When the reaction O-Hf(C5H5)(NMe2)2* + iPrOH → O-Hf(C5H5)(NMe2)(OiPr)* + HNMe2 (co-reactant's ligand exchange; following O-H* + HfCp(NMe2)3 → O-Hf(C5H5)(NMe2)2* + HNMe2; the grafted Hf is bonded to one O of the surface) on α-cristobalite SiO2(101) with single silanols (one OH per surface Si) at 4.9 per nm² (1.63 nm² cell) is calculated with RPBE//r2SCAN+rVV10 (remark: not checked against measurements), the precursor-state adsorption energy before reaction (negative = bound) is -0.17 eV and the energy of reaction from isolated reactants to isolated products, at the best site identified is -0.83 eV.
When the reaction PH3(g) → PH2* + H* (dissociative adsorption) at two bonded surface atoms (bare Ge and bare Ge) on otherwise H-terminated Si(110) (1.25 nm² cell) is calculated with HSE06-D3(BJ)//r2SCAN+rVV10 with a CCSD(T) cluster correction (remark: not checked against measurements), the precursor-state adsorption energy before reaction (negative = bound) is -0.91 eV and the energy of reaction, from isolated reactants to product is -1.82 eV.
When the reaction Si-H* + HfCl4 → Si-HfCl3* + HCl (ligand exchange on a hydrogen-ended surface) on Si(111) terminated by one H atom per outermost Si atom (1.15 nm² cell) is calculated with rev-vdW-DF2//r2SCAN+rVV10 (remark: not checked against measurements), the precursor-state adsorption energy before reaction (negative = bound) is -0.35 eV, the energy change on going from the separated reactants to the separated products is 1.40 eV, the product-complex energy relative to the separated reactants (products adsorbed, not yet desorbed) is 1.30 eV and the desorption energy E_des (gaseous product) is 0.10 eV.
We ran rev-vdW-DF2//r2SCAN+rVV10 on the reaction SiH2Cl2(g) → SiH2Cl* + Cl* (dissociative adsorption; SiH2Cl goes to the C atom and Cl to the Si atom) at an atom of a step's edge and a top atom bonded to it (bare C and bare Si) on otherwise H-covered 4H-SiC(0001) with bilayer steps (2.62 nm² cell) (remark: not checked against measurements) and found that its precursor-state adsorption energy before reaction (negative = bound) is -0.42 eV and its energy of reaction, from isolated reactants to product is -2.62 eV.
We ran HSE06-D3(BJ)//r2SCAN+rVV10 on the reaction SiH2Cl2(g) + Cl* → H* + SiHCl3(g) (exchange with a surface group; the two bonds swap partners) at a surface Ge atom on Cl-passivated Ge(111) (1.25 nm² cell) (remark: not checked against measurements) and found that its precursor-state adsorption energy before reaction (negative = bound) is -0.30 eV, its energy change on going from the separated reactants to the separated products is -0.28 eV, its product-complex energy relative to the separated reactants (products adsorbed, not yet desorbed) is -0.68 eV and its desorption energy E_des (gaseous product) is 0.40 eV.
When the reaction O-H* + HfCl4 → O-HfCl3* + HCl (first ligand exchange) on (0001) surface of β-Si3N4 covered by 6.0 OH and 6.0 NH per nm² (1.50 nm² cell) is calculated with r2SCAN+rVV10 (remark: not checked against measurements), the precursor-state adsorption energy before reaction (negative = bound) is -1.03 eV, the energy change on going from the separated reactants to the separated products is 0.27 eV, the energy of reaction from isolated reactants to isolated products, at the best site identified is -0.07 eV, the product-complex energy relative to the separated reactants (products adsorbed, not yet desorbed) is -0.14 eV and the desorption energy E_des (gaseous product) is 0.41 eV.